DFT results

compound & space group & case & theory & remark & isotropic hyperfine parameter a for ²⁷Al [MHz] & ²⁷Al dipolar hyperfine coupling b (A$_{∥}$ = a$_{iso}$ + 2b) [MHz] \\
\hline
alpha-Al$_{2}$O$_{3}$ & R-3c, no. 167 & chlorine incorporated on the oxygen sublattice paired with zinc incorporated on the aluminum sublattice, charge +1, spin 1/2, about C1 symmetry, nucleus: Al with 5 O at 1.78 to 2.03 Å and 1 Cl at 2.25 Å, 2.03 Å from the atom with the most spin & DD-PBE0 on HSE06 geometries & the isotropic part lacks core polarization & -10.2 & 0.90 \\
2H-AlN & - & germanium incorporated on the aluminum sublattice paired with an aluminum vacancy defect, charge 0, spin 1, about C1 symmetry, nucleus: Al with 4 N at 1.87 to 1.91 Å, 4.6 Å from the atom with the most spin & r2SCAN on HSE06 geometries & the isotropic part lacks core polarization & -13.8 & 0.40 \\